{"formula": "WNb2BaSe6", "sg": "P-6", "xc": "r2SCAN+rVV10", "volume [Å³/atom]": 25.3}
{"formula": "beryllium carbonate", "sg": "Cc", "xc": "r2SCAN+rVV10", "net magnetic moment μ [μB/atom]": 0.00}